At the r2SCAN level, CaIn2Te4 (I422) shows an electronic contribution to the dielectric constant of 9.11. According to r2SCAN, K₂UO₄ (potassium uranate) (I4/mmm) has an electronic contribution to the dielectric constant of 3.56, a frequency of the lowest-lying optic mode at the zone centre of 100 cm^-1, a frequency of the highest optical mode at the Γ point (LO–TO splitting included) of 782 cm^-1, an ω_min of the polar optical modes of 100 cm^-1 and a zero-frequency birefringence of 1.38. According to HSE06, InBaTlF₆ (F-43m) has an electronic contribution to the dielectric constant of 2.51, a frequency of the lowest-lying optic mode at the zone centre of -121 cm^-1 and a frequency of the highest optical mode at the Γ point (LO–TO splitting included) of 512 cm^-1. At the r2SCAN level, NbAcO₄ (I4₁/a) shows an electronic contribution to the dielectric constant of 4.02, a frequency of the lowest-lying optic mode at the zone centre of 80 cm^-1 and a frequency of the highest optical mode at the Γ point (LO–TO splitting included) of 822 cm^-1. According to r2SCAN, rhombohedral lanthanum oxyfluoride has an electronic contribution to the dielectric constant of 3.13, a frequency of the lowest-lying optic mode at the zone centre of 90 cm^-1, a frequency of the highest optical mode at the Γ point (LO–TO splitting included) of 547 cm^-1 and a smallest eigenvalue of the total (electronic + ionic) static dielectric tensor of 7.09. At the r2SCAN level, CsIF (I4/mmm) shows an electronic contribution to the dielectric constant of 2.98, a frequency of the lowest-lying optic mode at the zone centre of 30 cm^-1, a frequency of the highest optical mode at the Γ point (LO–TO splitting included) of 275 cm^-1, an ω_min of the polar optical modes of 53 cm^-1 and a zero-frequency birefringence of 1.78. According to r2SCAN, Be₄NaP₃ (Cmcm) has an electronic contribution to the dielectric constant of 8.32. According to r2SCAN, BiLiSe₂ (R-3m) has an electronic contribution to the dielectric constant of 10.59, a frequency of the lowest-lying optic mode at the zone centre of 47 cm^-1, a frequency of the highest optical mode at the Γ point (LO–TO splitting included) of 293 cm^-1 and a mean polar phonon frequency of 50 cm^-1. According to r2SCAN, NbK₃Te₃Se (Pnma) has an electronic contribution to the dielectric constant of 5.14. At the r2SCAN level, SrAlSiN3 (Cc) shows an electronic contribution to the dielectric constant of 4.56, a frequency of the lowest-lying optic mode at the zone centre of 121 cm^-1, a frequency of the highest optical mode at the Γ point (LO–TO splitting included) of 1048 cm^-1 and a mean polar phonon frequency of 234 cm^-1. According to r2SCAN, HgRbGeF₇ (Cmcm) has an electronic contribution to the dielectric constant of 2.11, a frequency of the lowest-lying optic mode at the zone centre of -15 cm^-1 and a frequency of the highest optical mode at the Γ point (LO–TO splitting included) of 712 cm^-1. According to r2SCAN, CaTl₄F₆ (R-3c) has an electronic contribution to the dielectric constant of 3.42, a lowest optical phonon frequency of -11 cm^-1 and a frequency of the highest phonon mode of 384 cm^-1.